{"compound": "GaP (F-43m) with Be on 1.56% of the Ga sites (3.9×10²⁰ cm⁻³)", "system": "periodic array of neutral dopants, at the undoped r2SCAN lattice, no spin-orbit coupling", "method": "TASK on r2SCAN geometries", "remark": "not checked against measurements", "band velocity renormalization v/v_undoped at the Fermi surface (corrected for Brillouin-zone folding)": 0.99, "unfolded spectral weight at the Fermi level [%]": 99, "fraction of the band's weight on beryllium at the Fermi surface [%]": 0.4, "contribution of the replaced host atom to the band at the Fermi surface before doping [%]": 0.4}
{"compound": "amorphous In-Ga mixed oxide with a molar In-to-Ga ratio of 3:1", "system": "O atom (bonded to 2 In and 2 Ga; 3.74 Å from the defect) at interstitial H (charge -1; as a hydroxyl; nearest metals In at 2.4 Å, Ga at 2.6 Å, In at 2.6 Å, In at 2.7 Å and In at 2.8 Å)", "method": "HSE06 on r2SCAN geometries", "remark": "such values missed their lab check; a learned potential made the glass; it may ionize in a larger cell; metals trap two of the electrons, and in HSE06 such forms are almost never as stable as charge +1", "electric quadrupole coupling constant C_Q of the O-17 nucleus [MHz]": -4.21}
{"compound": "solid iron", "space_group": "Im-3m", "system": "etch reaction Fe(s) + 2 HCl(g) + 2 CO(g) → FeCl2(CO)2(g) + H2(g)", "method": "r2SCAN+rVV10", "remark": "not checked against measurements", "overall ΔE per removed atom [eV]": -1.25}
{"compound": "clean aluminum (111) surface", "system": "ordered monolayer of the amine C18H39N (R-NH2 → RNH2*, R = octadecyl), 3.63 × 10¹⁴ molecules/cm², 1 per cell", "method": "rev-vdW-DF2", "remark": "not checked against measurements; a thicker slab binds a little more weakly", "SAM formation energy per molecule vs the unfunctionalized surface and gas-phase precursor (negative if exothermic) [eV]": -2.19, "areal reaction energy ΔE/A (uncoated surface and gas as reference, ΔE < 0 favorable) [eV/nm²]": -7.9}
{"compound": "a free-standing (101) film of 10 cation layers cut from rutile (P42/mnm) GeO2", "system": "bare", "method": "r2SCAN+rVV10", "remark": "not checked against measurements", "mean bond distance from surface O to its 2 nearest-neighbor cations [Å]": 1.83, "average Bader charge of 2-fold coordinated surface O [e]": -1.22}
{"compound": "gas-phase reaction of IrCl(CO)2 with CH3OH giving the oxidative-addition product IrH(CH3O)Cl(CO)2", "method": "ωB97X-D3(BJ)", "O···H separation in the product after cleavage of this bond [Å]": 2.93, "O-H Mayer BO (cleaved bond, product)": 0.05, "Ir-O distance in the product (new bond) [Å]": 1.94, "Ir-O Mayer BO (bond formed, product)": 0.80, "Ir-H distance in the product (new bond) [Å]": 1.54, "Ir-H Mayer BO (bond formed, product)": 0.90}
{"compound": "dissociation of adsorbed MoO2Cl2 into adsorbed MoO2Cl and Cl on Al-precovered Mo(110) (14.3 Al atoms per nm²)", "system": "slab area 1.12 × 10⁻¹⁴ cm² per cell", "method": "RPBE//rev-vdW-DF2", "transition-state energy relative to the gas-phase reactant [eV]": -1.71, "change in transition-state energy from the clean surface, with both energies relative to the gas [eV]": 0.69}
{"compound": "bare Ta(110)", "system": "surface Ta atom (bonded to H and 10 Ta, and to C of the adsorbate; 0.1 Å above the adsorbate-free surface's top heavy atom; one of 2 alike) beside the adsorbed product of the step OMe* → H2C=O* + H* (earlier: OMe is adsorbed alone), coverage 0.81 per nm²", "method": "r2SCAN+rVV10", "remark": "the product may have lower forms", "bond distance R(Ta–H) [Å]": 2.01, "shortest Ta-Ta bond distance [Å]": 2.80, "maximum Ta–Ta bond length [Å]": 3.33, "tantalum–carbon bond distance to the adsorbate [Å]": 2.49}
{"compound": "CH3CH2CHC(ads) → CH3CHCHC(ads) + H(ads) on the Ir(100) surface", "method": "harmonic transition-state theory on optB88-vdW//rev-vdW-DF2", "remark": "the same calculation in rev-vdW-DF2 missed its lab check on barriers", "log₁₀ of the forward rate constant k_f (s⁻¹) at 200 °C": 6.7, "log₁₀ of the forward rate constant k_f (s⁻¹) at 300 °C": 7.7, "log₁₀ of the forward rate constant k_f (s⁻¹) at 400 °C": 8.4, "log10 of the site-normalized backward rate constant in s⁻¹ at unit coverages, 300 °C": 4.4}
{"compound": "beta-Ga2O3", "space_group": "C2/m", "system": "Fe on Ga's site next to Ge on Ga's site, charge 0, spin 2, on the Ga site with 4 O at a mean 1.84 Å and the Ga site with 6 O at a mean 2.00 Å, about C1 symmetry, nucleus: O with 1 Ge at 1.73 Å, 1 Ga at 1.97 Å and 1 Fe at 2.13 Å, 2.13 Å from the atom with the most spin", "method": "HSE06", "local p-channel spin population (PAW-sphere projection) [electrons]": 0.022}
{"compound": "gas-phase ion-pair formation e⁻ + Sn(MeCp)2 → Sn(MeCp)⁺ + MeCp⁻ + e⁻", "method": "ωB97M-V//ωB97X-D3(BJ)", "remark": "not checked against measurements", "0 K thermochemical limit for the reaction [eV]": 6.04}
{"compound": "wurtzite AlN", "space_group": "P6_3mc", "system": "Y–B defect pair (YAl–BAl), most stable geometry for each charge state", "method": "HSE06", "remark": "not checked against measurements", "defect relaxation volume in charge state +1 at E_F = E_VBM [Å^3]": 8.2, "trace of the relaxation volume tensor for q = +1, E_F at the CBM [Å^3]": 15.2, "strain derivative of the defect formation energy, dE_f/dε, for biaxial tension in the (001) plane, q = +1, E_F at the VBM [meV/%]": -135, "strain derivative of the defect formation energy for uniaxial stress along [100] (tensile strain positive), charge state +1, E_F at the VBM, minimum over defect orientations [meV/%]": -90, "max. dE_f/dε over orientations (uniaxial stress ∥ [100], tensile ε > 0, q = +1, E_F = E_VBM) [meV/%]": 37}